{"compound": "In2Si2O7", "space_group": "Fd-3m", "system": "-1% biaxial strain in the (001) plane", "method": "DFT-HSE06", "calculated minimum vertical band gap [eV]": 4.398, "strain energy E_s [meV per atom]": 3.265, "mean in-plane stress σ_∥ (positive = tensile) [GPa]": -5.311}